AlMo5Nb6 [C2/m], Sc substitutional on Nb (next to 2 Al, 6 Mo and 6 Nb), substituted fraction x = 1/12 by HSE => average DOS within approximately ±0.4 eV of the Fermi level 0.569 states/eV per atom
In5IrZr [P4/mmm], neutral interstitial Zr, calculated in a cell of 28 atoms by HSE => average DOS within approximately ±0.4 eV of the Fermi level 0.358 states/eV per atom
Co6Al5CdSi3 [P31m], far pair by LDA => average DOS within approximately ±0.4 eV of the Fermi level 0.616 states/eV per atom
Mo3TaS7Te [P3m1] by HSE => average DOS within approximately ±0.4 eV of the Fermi level 0.179 states/eV per atom
LaPd2O4 [I41/a], neutral O interstitial, 28-atom cell by optB88-vdW => average DOS within approximately ±0.4 eV of the Fermi level 0.543 states/eV per atom
ZrNbMo2Cr4C4 [I4mm] by r2SCAN+rVV10 => average DOS within approximately ±0.4 eV of the Fermi level 0.599 states/eV per atom, NbMoCr2C2–ZrMoCr2C2 mixing energy (P4mm endmembers as reference) -0.183 meV atom⁻¹
Co5MoTi6 [Cmmm] by r2SCAN+rVV10 => average DOS within approximately ±0.4 eV of the Fermi level 0.900 states/eV per atom
In2NiIrMg4 [P-6m2], Al substitutional on Mg (next to 3 In, 3 Ir, 4 Mg and 1 Ni), Al doping level: 25% by LDA => average DOS within approximately ±0.4 eV of the Fermi level 0.389 states/eV per atom
ordered Sc3.5Ga1.5N [Cmmm], neutral interstitial Ga, calculated in a cell of 24 atoms by HSE => average DOS within approximately ±0.4 eV of the Fermi level 0.357 states/eV per atom
In6Pt4Ba [P-6m2], neutral In vacancy (11-fold site), calculated in a cell of 33 atoms by HSE => average DOS within approximately ±0.4 eV of the Fermi level 0.325 states/eV per atom
Fe4VTa [F-43m], neutral antisite Ta on the vanadium sublattice, calculated in a cell of 24 atoms by HSE => average DOS within approximately ±0.4 eV of the Fermi level 0.382 states/eV per atom, spin polarisation in the vicinity of the Fermi level 49.40 %, total spin moment ms of the cell 40.4 Bohr magnetons, maximum local spin moment 2.796 Bohr magnetons
MnCr2GeSe6 [R3] by r2SCAN+rVV10 => average DOS within approximately ±0.4 eV of the Fermi level 0.344 states/eV per atom, spin polarisation in the vicinity of the Fermi level 39.31 %, maximum local spin moment 4.019 Bohr magnetons
2H-TaS2, O substitutional on S, substituted fraction x = 1/16 by r²SCAN (remark: doubtful: the cells may differ in a second way, such as a distortion that only some of them made, so their differences needn't come from the stated change) => average DOS within approximately ±0.4 eV of the Fermi level 0.569 states/eV per atom
GaPt2Mg [P63/mmc] by r²SCAN => average DOS within approximately ±0.4 eV of the Fermi level 0.367 states/eV per atom
InRh3Mg2 [P4/mmm], Al substitutional on In, substituted fraction x = 1/4 by v2-sregTM => average DOS within approximately ±0.4 eV of the Fermi level 0.439 states/eV per atom
SnAgY2 [P4/mmm], neutral Sn vacancy, calculated in a cell of 32 atoms by rMS-RPBEl => average DOS within approximately ±0.4 eV of the Fermi level 0.834 states/eV per atom
WTaS4 [R3m], P substitutional on S (site 4 of 4), substituted fraction x = 1/16 by rVV10 => average DOS within approximately ±0.4 eV of the Fermi level 0.351 states/eV per atom
Al2Nb2Hf [P4/mbm] by HISS => average DOS within approximately ±0.4 eV of the Fermi level 0.462 states/eV per atom
ordered TiSi0.75Ge0.25 [P2/m] by LDA => average DOS within approximately ±0.4 eV of the Fermi level 0.611 states/eV per atom
In4SbSe3 [I4/mmm], neutral In vacancy (next to 2 Sb and 4 Se), 32-atom cell by r²SCAN => average DOS within approximately ±0.4 eV of the Fermi level 0.289 states/eV per atom
Pd5ScSi [P4/mmm], In substitutional on Si, substituted fraction x = 1/4 by r²SCAN => average DOS within approximately ±0.4 eV of the Fermi level 0.248 states/eV per atom
Sn2BaGe2 [I4/mmm], Sr substitutional on Ba, substituted fraction x = 1/5 by HSE => average DOS within approximately ±0.4 eV of the Fermi level 0.327 states/eV per atom
Bi2Ti6N [P-3m1], neutral H in an interstitial position, calculated in a cell of 27 atoms by r2SCAN+D3(BJ) => average DOS within approximately ±0.4 eV of the Fermi level 0.862 states/eV per atom
Pt3NbCa2Ge4 [P-4m2], neutral antisite Pt on the Ge sublattice (site 2 of 3), calculated in a cell of 30 atoms by r²SCAN => average DOS within approximately ±0.4 eV of the Fermi level 0.481 states/eV per atom
Ca2CuO3 [Immm], Zr substituting for Cu, 11.1% Zr by r²SCAN => average DOS within approximately ±0.4 eV of the Fermi level 0.198 states/eV per atom
Ti6Co7Al16 [Fm-3m], Zn substituting for Co (site 1 of 2), 1 in 7 by GGA-PBEsol => average DOS within approximately ±0.4 eV of the Fermi level 0.567 states/eV per atom
V2Ti3C5 [C2/m] by optB88-vdW => average DOS within approximately ±0.4 eV of the Fermi level 0.363 states/eV per atom
Cu2Ni7La3 [C2/m], Co substitutional on Ni (6-fold site), substituted fraction x = 1/21 by HSE => average DOS within approximately ±0.4 eV of the Fermi level 0.433 states/eV per atom
CuAl2-type FeGe2, As substitutional on Ge, substituted fraction x = 1/16 by GGA-PBEsol => average DOS within approximately ±0.4 eV of the Fermi level 0.604 states/eV per atom, spin polarisation in the vicinity of the Fermi level -31.83 %, total spin moment ms of the cell 8.391 Bohr magnetons, maximum local spin moment 1.177 Bohr magnetons
TaTiMg [P4/nmm] by GGA-PBEsol => average DOS within approximately ±0.4 eV of the Fermi level 0.994 states/eV per atom
In5Al2N3As4 [R3m], Sn substituting for In (site 5 of 5), 1 in 15 by r2SCAN+SOC => average DOS within approximately ±0.4 eV of the Fermi level 0.062 states/eV per atom
Ag2Ni3Co5 [P3m1], Cd substitutional on Ag (next to 6 Ag, 3 Co and 3 Ni), Cd doping level: 25% by GGA-PBEsol => average DOS within approximately ±0.4 eV of the Fermi level 1.014 states/eV per atom, spin polarisation in the vicinity of the Fermi level -62.62 %, total spin moment ms of the cell 20.64 Bohr magnetons, maximum local spin moment 1.760 Bohr magnetons